When subsurface O interstitial in Ru(0001) (O coverage 10.5 atoms/nm² (6 per cell), most weakly bound atom at its most stable site 2.15–4.3 Å below the surface, the rest staying adsorbed) is calculated with rev-vdW-DF2, the smallest of the three oxygen vibration frequencies in the rigid-lattice approximation is 598 cm^-1, the vibrational wavenumber of O in the frozen host (intermediate mode of three) is 601 cm^-1 and the frequency ν of the stiffest of the three localized O modes with the host held fixed is 727 cm^-1.
When an added oxygen atom in amorphous Zr₄₁Si₁₁N₄₈ (in one cell, at the most stable site, with nearby atoms Si 1.71, Zr 2.24, Zr 2.27, Zr 2.29 Å away) is calculated with DFT (r2SCAN) (remark: a most stable site has a host atom moved to another place, and a lower one may have been missed; a learned potential made the glass), the lowest of the three local vibrational mode (LVM) frequencies of O in the frozen host is 379 cm^-1, the frequency of the second-lowest of the three oxygen vibrational modes with the host held fixed is 402 cm^-1 and the frequency of the highest of three localized O vibrations with the host held fixed is 633 cm^-1.
We ran rev-vdW-DF2 on the transition state of oxygen in-diffusion at the Si–Ti-terminated TiSi(210) surface (axes b < c < a, the most weakly bound atom of an adsorbed layer of 10.3 O atoms/nm² (10 per cell), with the others left on the surface, between its most stable site up to 2.15 Å deep and that 2.15 to 4.3 Å deep) and found that its lower of the two O vibrational frequencies perpendicular to the path (host atoms fixed) is 568 cm^-1 and its vibrational wavenumber of O in the frozen host (upper of two modes normal to the path) is 711 cm^-1.
When subsurface O interstitial in Rh(100) (3 O* per cell, areal density 5.2 nm⁻², weakest-binding one moved to its minimum-energy site in the first 2.15 Å under the surface, other O* staying adsorbed) is calculated with rev-vdW-DF2, the smallest of the three oxygen vibration frequencies in the rigid-lattice approximation is 384 cm^-1, the vibrational wavenumber of O in the frozen host (intermediate mode of three) is 521 cm^-1 and the frequency ν of the stiffest of the three localized O modes with the host held fixed is 582 cm^-1.
When the transition state for diffusion of O into the Si/Ti-terminated C54-TiSi2(131) surface (axes a < b < c, the most weakly bound atom of an adsorbed layer of 5.4 O atoms/nm² (4 per cell), with the others left on the surface, between its most stable site up to 2.15 Å deep and that 2.15 to 4.3 Å deep) is calculated with rev-vdW-DF2, the lower of the two O vibrational frequencies perpendicular to the path (host atoms fixed) is 517 cm^-1 and the vibrational wavenumber of O in the frozen host (upper of two modes normal to the path) is 570 cm^-1.
We ran DFT (r2SCAN) on an added oxygen atom in amorphous NbN (in one cell, at the highest saddle of the easiest endless path, with nearby atoms Nb 1.97, Nb 2.06, Nb 2.10, Nb 2.35 Å away) (remark: a learned potential made the glass; no mode is imaginary here, as the unstable one also moves the host) and found that its lowest of the three local vibrational mode (LVM) frequencies of O in the frozen host is 165 cm^-1, its frequency of the second-lowest of the three oxygen vibrational modes with the host held fixed is 500 cm^-1 and its frequency of the highest of three localized O vibrations with the host held fixed is 757 cm^-1.